At the PET-OMat-S (machine-learned potential) level, Zn substituting for Ge in inverse Heusler Mn₂CoGe (1/8 substitution) shows a substitution energy of 0.80 eV. According to rMS-RPBEl, Al2 B1 Ir6 (Fm3̄m, No. 225) (remark: doubtful: it includes the strain energy of another functional's geometry) has a formation energy of -0.40 eV/atom. According to LDA, Au1 Si2 Y2 (P4/mbm, No. 127) (remark: doubtful: it includes the strain energy of another functional's geometry) has a formation energy of -0.89 eV/atom. At the PET-OMat-S (machine-learned potential) level, W3Cr2 (P4/mmm) shows a bulk modulus of 272 GPa. At the PBEsol level, a (0001)-oriented Mg3 O8 V2 surface (R3̄m, No. 166) (4.6 Å thick) shows a surface energy of 1.98 J/m2. At the HISS+SOC level, a (101̄0)-oriented Cd1 Pb5 S6 surface (P3̄m1, No. 164) (3.6 Å thick) shows a computed band gap of 1.59 eV. According to r2SCAN+SOC, a neutral Te-on-Sc antisite defect (next to 1 Se, 2 Si and 3 Te) in Sc6 Se1 Si2 Te3 (P1̄, No. 2) (36-atom cell, chemical potentials of the pure elements) (remark: doubtful: it includes the strain energy of another functional's geometry) has a formation energy of 2.99 eV. According to HSE06, Ba1 Ge2 O7 Zn2 (Cmcm, No. 63) has a computed band gap of 4.62 eV. According to PBEsol, Sr2CaAu (Pnma) has a density of states within about 0.4 eV of the Fermi level of 0.930 states/eV per atom, a shear modulus (Hill average) of 10.26 GPa, a Young's modulus (Hill average) of 26.78 GPa, a Poisson's ratio (Hill average) of 0.305, a longitudinal speed of sound in a polycrystal of 2.790 km/s and a transverse speed of sound in a polycrystal of 1.478 km/s. At the vdW-DF-cx level, neutral interstitial I in Ag1 Ca2 I1 O6 (R3, No. 146) (cell size N_atoms = 30) shows a computed gap between filled and empty levels of 0.000 eV. According to PBEsol+SOC, the (001) surface of VCr2 (I4/mmm) (4.3 Å film) (remark: doubtful) has a computed band gap of 0.00 eV. At the HSEsol level, a 2D sheet of I2 Nb1 Se1 Te1 (C2/m, No. 12) (2-layer slab) shows a computed smallest direct gap of 1.726 eV. At the r2SCAN+rVV10 level, a (001)-oriented C1 In2 Ti4 surface (I4₁/amd, No. 141) (12.7 Å thick) shows a surface energy of 1.40 J/m2. According to HISS, a 2D sheet of C2 Cu1 F6 O6 S2 (P1̄, No. 2) (1 monolayer) has an electron affinity of 4.21 eV. According to PBEsol, Mg1 Mn1 Se1 Te1 (Pmm2, No. 25) has a net magnetic moment of 1.25 μB/atom. According to PBEsol, Sc substituting for Zr (8-fold site) in Ni1 Sb3 Zr5 (P6₃/mcm, No. 193) (1/20 substitution) has a substitution energy of -0.06 eV. According to LDA+SOC, a (001)-oriented Co1 Mg4 surface (C2/c, No. 15) (11.7 Å thick) has a computed band gap of 0.00 eV. At the r²SCAN level, C1 Fe1 P1 Ru1 Sc1 (Cmc2₁, No. 36) shows a density of 6.412 g/cm³, a mean distance to the nearest neighbour of 2.011 Å, a lattice constant a of 3.554 Å, a lattice constant b of 10.68 Å, a lattice constant c of 6.679 Å and a mean distance from Fe to its nearest neighbour of 1.729 Å. At the r²SCAN level, neutral interstitial Sb in Al1 In6 Sb7 (R3, No. 146) (cell size N_atoms = 42) shows a largest shift of a host atom of 1.459 Å. According to HSE06, a (010) film of Li2TlCl3 (about 8 Å thick (on the ordered crystal's own axes)) has a computed band gap of 4.27 eV. According to revTPSS, Nb3 Ta13 (Amm2, No. 38) has a density of states within about 0.4 eV of the Fermi level of 1.312 states/eV per atom. At the PBEsol level, Ca substituting for Ba (14-fold site) in Ba3Ag2 (R-3) (1 in 18) shows a substitution energy of -0.17 eV. According to r²SCAN, Ti5Ni4Pd2Al (Imm2) has a mean distance from Pd to its 13 nearest neighbours of 2.765 Å. According to PBEsol, a (010)-oriented Se3 Sr1 Zr1 surface (Pnma, No. 62) (5.9 Å thick) has a computed smallest direct gap of 1.344 eV. At the PBEsol level, NiPd3Ti4 (Cm) shows a density of 8.102 g/cm³, a mean distance to the nearest neighbour of 2.608 Å, a lattice constant a of 5.457 Å, a lattice constant b of 8.919 Å, a lattice constant c of 5.371 Å and a β of the conventional cell of 116.8 °. At the PET-OMAD-S (machine-learned potential) level, Cu substituting for Au in Ag1 Au2 In1 Mg2 Y3 (Cm, No. 8) (1/6 substitution) shows a substitution energy of 1.46 eV. At the r²SCAN level, the (100) surface of BiTeS2O (P4/nmm) (11.8 Å film) shows a density of states within about 0.2 eV of the Fermi level of 0.266 states/eV per atom. At the r²SCAN level, Co2 Fe7 Ge2 Mn5 (Pm, No. 6) shows a density of 7.989 g/cm³, a mean distance to the nearest neighbour of 2.461 Å, a lattice constant a of 7.063 Å, a lattice constant b of 4.083 Å, a lattice constant c of 7.092 Å and a β of the conventional cell of 109.3 °. At the PET-MAD-S 1.6 (machine-learned potential) level, Al4 Mg1 Pd5 (P4/mmm, No. 123) shows a volume of 14.6 Å³/atom. At the HSE06 level, Pd3 Ti5 (P4/mmm, No. 123) shows a computed band gap of 0.00 eV. At the optB86b-vdW level, a 2D sheet of Cl2 Hf1 S2 (C2/m, No. 12) (1 monolayer) shows an electron affinity of 4.41 eV. According to r²SCAN, Ba1 In1 Pd1 (C2/m, No. 12) has a lattice constant a of 12.63 Å, a lattice constant b of 4.738 Å, a lattice constant c of 5.976 Å, a density of 6.761 g/cm³, a mean distance to the nearest neighbour of 2.825 Å and a β of the conventional cell of 100.1 °.